[r²SCAN] Y3Pt2AuZn3(10-10) slab (P-62m, no. 189), 12.6 Å slab: specific surface energy = 1.57 J/m^2
[r2SCAN+SOC] MgAg2SiSSe3(010) slab (Cm, no. 8), 12.2 Å slab (remark: doubtful: it includes the strain energy of another functional's geometry): specific surface energy = 0.46 J/m^2
[r2SCAN+rVV10] Zr3CoBi(100) slab (P2_1/m, no. 11), 13.5 Å slab: specific surface energy = 1.32 J/m^2
[EAM (force field)] FeNiCu2 (P4mm), (110) surface, 5.3 Å film: specific surface energy = 1.62 J/m^2
[LDA] Cd3Se2Te(010) slab (Imm2, no. 44), 19.8 Å slab (remark: doubtful: it includes the strain energy of another functional's geometry): specific surface energy = 0.49 J/m^2
[r²SCAN] Zr4RhGa(100) slab (I422, no. 97), 6.6 Å slab: specific surface energy = 1.90 J/m^2
[r²SCAN] MgCrO3(0001) slab (R-3, no. 148), 9.1 Å slab: specific surface energy = 0.88 J/m^2
[LDA] ScIr2Ga4(0001) slab (R-3m, no. 166), 20.7 Å slab (remark: doubtful: it includes the strain energy of another functional's geometry): specific surface energy = 1.60 J/m^2
[PET-OMat-S (machine-learned potential)] Pt2Cu5Ge(100) slab (Pbam, no. 55), 7.9 Å slab: specific surface energy = 1.60 J/m^2
[r²SCAN] HfNiGe(10-10) slab (P6_3mc, no. 186), 7.0 Å slab: specific surface energy = 2.37 J/m^2
[GGA-PBEsol] Ba3Cu2Si4(110) slab (C2/m, no. 12), 7.7 Å slab: specific surface energy = 0.81 J/m^2
[r²SCAN] Zr2Ge(100) slab (I4/mmm, no. 139), 3.9 Å slab: specific surface energy = 1.82 J/m^2
[LDA] vanadium digermanide(11-20) slab (P6_222, no. 180), 4.0 Å slab (remark: doubtful: it includes the strain energy of another functional's geometry): specific surface energy = 1.44 J/m^2
[LDA] gallium monosulfide(001) slab (Pnnm, no. 58), 10.9 Å slab (remark: doubtful: it includes the strain energy of another functional's geometry): specific surface energy = 0.74 J/m^2
[GGA-PBEsol] In2Ga2PSb3(11-20) slab (R-3m, no. 166), 7.9 Å slab: specific surface energy = 0.49 J/m^2
[vdW-DF3-opt1] VPt3Zn2(110) slab (P4/mmm, no. 123), 7.8 Å slab (remark: doubtful: it includes the strain energy of another functional's geometry): specific surface energy = 2.25 J/m^2